First-principles data

Task: estimate the HSE06 result for Se on Si's site next to Zn on Si's site in diamond cubic Si in Fd-3m (net spin 1 μB at charge +1 and 0 μB at charge 0) (remark: such values missed their lab check).
Answer: effective phonon energy (charge +1, along the +1/0 configuration coordinate) 24 meV, relaxation energy (charge 0, from the geometry of charge +1) 0.14 eV, Huang Rhys factor (charge 0, from the geometry of charge +1) 5.0, effective phonon energy (charge 0, along the +1/0 configuration coordinate) 28 meV and emission width at 0 K (electron capture at charge +1) 0.15 eV

Task: estimate the r²SCAN result for a substitutional Ru impurity at the Ti site (Ru_Ti) in tetragonal SrTiO3 (total magnetic moment 2 μB for q = +2 and 3 μB for q = +1) (remark: depends on the cell's size; may include a distortion of the host itself; such values missed their lab check).
Answer: effective phonon energy (charge +2, along the +2/+1 configuration coordinate) 38 meV, relaxation energy (charge +1, from the geometry of charge +2) 0.69 eV, Huang Rhys factor (charge +1, from the geometry of charge +2) 13, effective phonon energy (charge +1, along the +2/+1 configuration coordinate) 41 meV and emission width at 0 K (electron capture at charge +2) 0.50 eV

Task: estimate the HSE06 result for a complex of a substitutional W impurity at the Hf site and a Hf monovacancy (W_Hf–V_Hf) in monoclinic HfO2 (total magnetic moment 0 μB for q = 0 and 1 μB for q = -1) (remark: one charge is never the lowest (negative U); one vibration describes it poorly; such values missed their lab check).
Answer: effective phonon energy (charge 0, along the 0/-1 configuration coordinate) 60 meV, Huang Rhys factor (charge -1, from the geometry of charge 0) 92 and effective phonon energy (charge -1, along the 0/-1 configuration coordinate) 32 meV

Task: estimate the r²SCAN result for Al on Ga's site next to a vacancy of Zn in InGaZnO4 in P2/m (with its cations ordered, net spin 0 μB at charge 0 and 1 μB at charge -1, in a metastable form at charge 0) (remark: one charge is never the lowest (negative U); may be a broken-symmetry spin state; such values missed their lab check).
Answer: effective phonon energy (charge 0, along the 0/-1 configuration coordinate) 24 meV, relaxation energy (charge -1, from the geometry of charge 0) 0.34 eV, Huang Rhys factor (charge -1, from the geometry of charge 0) 6.3, effective phonon energy (charge -1, along the 0/-1 configuration coordinate) 30 meV and emission width at 0 K (electron capture at charge 0) 0.34 eV

Q: What does DD-r2SCAN give for N on O's site in ZrSiO4 in I41/amd (net spin 1 μB at charge +4 and 2 μB at charge +3) (remark: it has rearranged away from the named sites; the same atoms are lower as another defect; one charge is never the lowest (negative U); one vibration describes it poorly; such values missed their lab check)?
A: The effective phonon energy (charge +4, along the +4/+3 configuration coordinate) is 67 meV, the Huang Rhys factor (charge +3, from the geometry of charge +4) is 6.2, the effective phonon energy (charge +3, along the +4/+3 configuration coordinate) is 59 meV and the emission width at 0 K (electron capture at charge +4) is 0.42 eV.

Q: What does HISS give for a complex of a substitutional Zr impurity at the Ga site and a Ga monovacancy (Zr_Ga–V_Ga) in beta-Ga2O3 (Ga sites: CN = 4 to O, d_avg = 1.84 Å, and CN = 4 to O, d_avg = 1.84 Å, M = 1 μB (q = +1), 2 μB (q = 0), metastable at q = +1) (remark: it has rearranged away from the named sites; one charge is never the lowest (negative U); may be a broken-symmetry spin state; its two charges lie on unlike sites; such values missed their lab check)?
A: The effective phonon energy (charge +1, along the +1/0 configuration coordinate) is 30 meV, the relaxation energy (charge 0, from the geometry of charge +1) is 1.63 eV, the Huang Rhys factor (charge 0, from the geometry of charge +1) is 40, the effective phonon energy (charge 0, along the +1/0 configuration coordinate) is 37 meV and the emission width at 0 K (electron capture at charge +1) is 0.62 eV.